First-principles data

formula	space group	case	functional	result	observed
AgCo2	P-3m1	-	DFT (r2SCAN)	net magnetic moment μ 1.2 Bohr magnetons per atom	-
Sc2InN3	C2/m	C2/m order with 50% unlike pairs	DFT (PBEsol)	atomic volume 12 Å^3/atom	-
Zn2STe	P3m1	-	DFT (PBE)	atomic volume 25 Å^3/atom	-
AgCuS	Cmcm	-1.2% strain applied along the [100] axis	DFT (r2SCAN)	E_strained − E_unstrained 0.485 meV per atom; uniaxial stress (+ tensile, − compressive) -0.776 GPa	-
β-quartz SiO2	-	(0001) biaxial strain, ε∥ = -2.4%, ε⊥ = 0	DFT (r2SCAN)	theoretical energy gap 6.4 eV	unstrained SiO2 (amorphous, fused silica): band gap 8.9 eV
ReO3-type WO3	-	under biaxial strain of +1% in the (001) plane	GW (G0W0@PBE)	theoretical minimum direct energy gap 1.901 eV	unstrained WO3 (P21/c): smallest direct gap 3.5 eV (direct optical gap, photoelectrochemical)
Sr2RuTaO6	P4/mmm	under biaxial strain of +1.6% in the (001) plane	DFT (PBEsol)	electronic density of states near the Fermi level (within about 0.2 eV) 0.312 states/eV per atom; spin polarisation near the Fermi level -23.48 %; maximum spin magnetic moment on a single atom 0.737 μB; E_strained − E_unstrained 8.471 meV per atom; mean in-plane stress σ∥ (positive = tensile) 6.770 GPa	-
HfSiO4	C2	-	PBE0	theoretical energy gap 6.9 eV	HfSiO4 (amorphous): band gap 6.0 eV